Within GGA-PBEsol, SrCaHf2O6 in Fm-3m, no. 225 (on the lattice of SrCaTi2O6) is found to have an average nearest-neighbor distance of 2.091 angstrom and a Hf-site bond length averaged over the 6 nearest neighbours of 1.931 angstrom.